Q: What does r2SCAN give for SnInAu2Cd2 [No. 115] (remark: doubtful)?
A: The ΔH_mix relative to CdAuSn (F-43m) and CdAuIn (F-43m) is 2.347 meV atom⁻¹.